Q: What does DFT-LDA give for Pb<sub>2</sub>BiTaO<sub>6</sub> in Pmm2, no. 25 (remark: doubtful: it includes the strain energy of another functional's geometry)?
A: The enthalpy of formation is -1.95 eV per atom.

Task: estimate the r2SCAN meta-GGA result for L12 PdCu<sub>3</sub> in Pm-3m, no. 221 (relaxed from P4/mmm polymorph 2) (remark: doubtful: it includes the strain energy of another functional's geometry).
Answer: enthalpy of formation -0.10 eV per atom

Task: estimate the r2SCAN meta-GGA result for NaCaP in P-62m, no. 189.
Answer: enthalpy of formation -0.97 eV per atom

Task: estimate the DFT (PBEsol) result for VMnC in I-4m2, no. 119.
Answer: enthalpy of formation -0.19 eV per atom